First-principles data

an isolated neutral Nb–Hf atom pair (for the lowest-energy unrestricted determinant found) was studied in scalar-relativistic r2SCAN, where its ⟨S**2⟩ at r = 0.35 Å equals 8.75, its ⟨S**2⟩ at r = 0.4 Å equals 0.76, its ⟨S**2⟩ at r = 0.45 Å equals 0.75, its ⟨S**2⟩ at r = 0.5 Å equals 0.76, its ⟨S**2⟩ at r = 0.6 Å equals 0.76 and its ⟨S**2⟩ at r = 0.7 Å equals 0.75.
Within scalar-relativistic r2SCAN, an isolated neutral H–Ar atom pair (for the lowest-energy unrestricted determinant found) is found to have a ⟨S**2⟩ at r = 0.25 Å of 0.75, a ⟨S**2⟩ at r = 0.3 Å of 0.75, a ⟨S**2⟩ at r = 0.35 Å of 0.75, a ⟨S**2⟩ at r = 0.4 Å of 0.75, a ⟨S**2⟩ at r = 0.45 Å of 0.75 and a ⟨S**2⟩ at r = 0.5 Å of 0.75.
Within scalar-relativistic r2SCAN, an isolated pair of neutral As and La atoms (lowest electronic state found, spin-unrestricted) is found to have a ⟨S**2⟩ at r = 1.3 Å of 2.00, a ⟨S**2⟩ at r = 1.4 Å of 2.00, a ⟨S**2⟩ at r = 1.5 Å of 2.00, a ⟨S**2⟩ at r = 1.6 Å of 0.72, a ⟨S**2⟩ at r = 1.8 Å of 0.41 and a ⟨S**2⟩ at r = 2 Å of 0.00.
Within scalar-relativistic r2SCAN, an isolated neutral Xe–Ba atom pair (for the lowest-energy unrestricted determinant found) is found to have a ⟨S**2⟩ at r = 2.4 Å of 0.00, a ⟨S**2⟩ at r = 2.6 Å of 0.00, a ⟨S**2⟩ at r = 2.8 Å of 0.00, a ⟨S**2⟩ at r = 3 Å of 0.00, a ⟨S**2⟩ at r = 3.25 Å of 0.00 and a ⟨S**2⟩ at r = 3.5 Å of 0.00.
an isolated neutral Sc–Hf atom pair (for the lowest-energy unrestricted determinant found) was studied in scalar-relativistic r2SCAN, where its ⟨S**2⟩ at r = 1.3 Å equals 3.77, its ⟨S**2⟩ at r = 1.4 Å equals 3.77, its ⟨S**2⟩ at r = 1.5 Å equals 0.76, its ⟨S**2⟩ at r = 1.6 Å equals 0.76, its ⟨S**2⟩ at r = 1.8 Å equals 0.77 and its ⟨S**2⟩ at r = 2 Å equals 0.76.
an isolated pair of neutral C and Ru atoms (lowest electronic state found, spin-unrestricted) was studied in scalar-relativistic r2SCAN, where its ⟨S**2⟩ at r = 1 Å equals 0.00, its ⟨S**2⟩ at r = 1.1 Å equals 0.00, its ⟨S**2⟩ at r = 1.2 Å equals 0.00, its ⟨S**2⟩ at r = 1.3 Å equals 0.00 and its ⟨S**2⟩ at r = 1.4 Å equals 0.00.
an isolated pair of neutral Cl and Ga atoms (lowest electronic state found, spin-unrestricted) was studied in scalar-relativistic r2SCAN, where its ⟨S**2⟩ at r = 1.1 Å equals 0.00, its ⟨S**2⟩ at r = 1.2 Å equals 0.00, its ⟨S**2⟩ at r = 1.3 Å equals 0.00, its ⟨S**2⟩ at r = 1.4 Å equals 0.00, its ⟨S**2⟩ at r = 1.5 Å equals 0.00 and its ⟨S**2⟩ at r = 1.6 Å equals 0.00.
an isolated neutral P–Hf atom pair (for the lowest-energy unrestricted determinant found) was studied in scalar-relativistic r2SCAN, where its ⟨S**2⟩ at r = 0.6 Å equals 0.75, its ⟨S**2⟩ at r = 0.7 Å equals 0.76, its ⟨S**2⟩ at r = 0.8 Å equals 0.75, its ⟨S**2⟩ at r = 0.9 Å equals 0.75, its ⟨S**2⟩ at r = 1 Å equals 3.76 and its ⟨S**2⟩ at r = 1.1 Å equals 3.76.
an isolated neutral C–Hg atom pair (for the lowest-energy unrestricted determinant found) was studied in scalar-relativistic r2SCAN, where its ⟨S**2⟩ at r = 0.5 Å equals 2.01, its ⟨S**2⟩ at r = 0.6 Å equals 2.01, its ⟨S**2⟩ at r = 0.7 Å equals 2.01, its ⟨S**2⟩ at r = 0.8 Å equals 2.01, its ⟨S**2⟩ at r = 0.9 Å equals 2.01 and its ⟨S**2⟩ at r = 1 Å equals 2.01.
Within scalar-relativistic r2SCAN, an isolated neutral Cr–In atom pair (for the lowest-energy unrestricted determinant found) is found to have a ⟨S**2⟩ at r = 1.2 Å of 8.76, a ⟨S**2⟩ at r = 1.3 Å of 4.82, a ⟨S**2⟩ at r = 1.4 Å of 4.65, a ⟨S**2⟩ at r = 1.5 Å of 4.61, a ⟨S**2⟩ at r = 1.6 Å of 9.15 and a ⟨S**2⟩ at r = 1.8 Å of 9.21.
Within scalar-relativistic r2SCAN, an isolated pair of neutral Cs atoms (lowest electronic state found, spin-unrestricted) is found to have a ⟨S**2⟩ at r = 1.4 Å of 2.01, a ⟨S**2⟩ at r = 1.5 Å of 6.01, a ⟨S**2⟩ at r = 1.6 Å of 6.01, a ⟨S**2⟩ at r = 1.8 Å of 0.00, a ⟨S**2⟩ at r = 2 Å of 0.00 and a ⟨S**2⟩ at r = 2.2 Å of 0.00.
Within scalar-relativistic r2SCAN, an isolated neutral B–Mo atom pair (for the lowest-energy unrestricted determinant found) is found to have a ⟨S**2⟩ at r = 0.4 Å of 0.75, a ⟨S**2⟩ at r = 0.45 Å of 0.75, a ⟨S**2⟩ at r = 0.5 Å of 0.75, a ⟨S**2⟩ at r = 0.6 Å of 0.75, a ⟨S**2⟩ at r = 0.7 Å of 0.75 and a ⟨S**2⟩ at r = 0.8 Å of 0.75.